Compound	Symmetry	System	Method	Remark	Ir-rich equilibrium activation enthalpy of diffusion via V_Ir, with its most stable site as the zero of energy [eV]	Equilibrium E<sub>a</sub> for Ir-vacancy-assisted diffusion from the ground-state site, Si-rich [eV]
IrSi	Pnma	dissolved Co, rich limits set by the pure elements or spontaneous vacancies, ignoring other compounds	PBEsol on r²SCAN geometries	the same calculation in r2SCAN missed its lab check	4.64	3.18